{"formula": "rutile SnO2", "case": "Nb_Sn-Zn_Sn associate, charge +1, spin 1, about C1 symmetry, nucleus: Sn with 6 O at 2.02 to 2.21 Å, 3.69 Å from the atom with the most spin", "xc": "r2SCAN on HSE06 geometries", "∫(ρ↑ − ρ↓) dV over the atom's Voronoi cell [electrons]": -0.008}
{"formula": "intact Si–O bond near the amorphous Hf0.5Zr0.5O2/amorphous SiO2 interface", "case": "1.5 Å into the amorphous SiO2 from interface 1, total charge 0, reaction: Si-O + H2 → Si-H + H-O", "xc": "HISS + transition-state theory with a kT/h prefactor", "remark": "one path at one site in one model; not checked against measurements", "log10 of the zero-point-energy-corrected forward reaction frequency in Hz (s⁻¹) at 125 °C": 2.1, "log10 of the zero-point-energy-corrected forward reaction frequency in Hz (s⁻¹) at 400 °C": 6.7, "log10 k_r (s⁻¹, ZPE-corrected, T = 125 °C)": -0.2, "log10 k_r (s⁻¹, ZPE-corrected, T = 400 °C)": 5.4}
{"formula": "iodine atom on ruthenium (0001) at a Me-amd precoverage of 3.1 per nm²", "case": "1.59 nm² cell, Me-amd: N,N'-dimethylacetamidinate", "xc": "rev-vdW-DF2", "net atoms-in-molecules (AIM) charge of the adsorbate [e]": -0.20, "change in work function due to adsorption [eV]": 0.02, "harmonic ν_max of the adsorbate [cm^-1]": 127}
{"formula": "scission of surface-bound CH3C(C)CH into surface-bound CH3CC and CH on the Al/Ru termination of RuAl(110)", "xc": "harmonic transition-state theory on RPBE//rev-vdW-DF2", "base-10 logarithm of the forward reaction rate constant in s⁻¹ at 200 °C": 4.8, "base-10 logarithm of the forward reaction rate constant in s⁻¹ at 300 °C": 6.3, "base-10 logarithm of the forward reaction rate constant in s⁻¹ at 400 °C": 7.3, "base-10 logarithm of the per-site reverse rate constant in s⁻¹ at 300 °C and unit coverages": 3.3}
{"formula": "amorphous SiO2 with 4.1 × 10¹⁴ OH groups/cm²", "case": "reaction O-H* + O-Ta(OEt)4* → (O)2Ta(OEt)3* + EtOH (later ligand exchange; following O-H* + Ta(OEt)5 → O-Ta(OEt)4* + EtOH; the grafted Ta is bonded to one O and one OH of the surface), slab area 1.45 nm² per cell", "xc": "transition-state theory on RPBE//r2SCAN+rVV10", "remark": "r2SCAN+rVV10 missed its lab check on barriers; one patch of a glass that a learned potential made", "log₁₀(k/s⁻¹) for barrier crossing at 100 °C": 6.0, "log₁₀(k/s⁻¹) for barrier crossing at 200 °C": 7.5, "log₁₀(k/s⁻¹) for barrier crossing at 300 °C": 8.5, "log₁₀(k/s⁻¹) for barrier crossing at 400 °C": 9.2}
{"formula": "an extra Br atom in amorphous W2N", "case": "in one cell, at the most stable site, with nearby atoms W 2.47, W 2.57, W 2.72, N 2.81, W 3.11 Å away", "xc": "r²SCAN", "remark": "a most stable site has a host atom moved to another place, and a lower one may have been missed; a learned potential made the glass", "lowest of the three normal-mode frequencies of bromine in a rigid host [cm^-1]": 146, "second-highest of the three vibrational frequencies of Br in the frozen host [cm^-1]": 151, "highest of the three Br vibrational frequencies with host atoms fixed [cm^-1]": 238}
{"formula": "bare Ge(100), with buckled dimers (p(2×2))", "case": "intact adsorbed BuSH, coverage 0.78 per nm²", "xc": "r2SCAN on r2SCAN+rVV10 geometries", "vacuum-level shift upon adsorption (vs. the adsorbate-free surface) [eV]": -0.70}
{"formula": "bilayer of PtSSe (Se-Pt-S from the bottom) on GaS with its upper layer shifted 5/12 of the cell's long diagonal from AbbA AcB stacking", "case": "stacking letters from the bottom up, uppercase anions and lowercase cations, common strained lattice, AbbA BaC at a shift of 1/3", "xc": "r2SCAN+rVV10", "remark": "not checked against measurements", "ΔE vs. AbbA BaC stacking [meV per unit cell]": 8.07, "vertical separation between the closest atomic planes of neighboring layers [Å]": 3.287, "potential step ΔV (upper minus lower vacuum) [mV]": -800.3}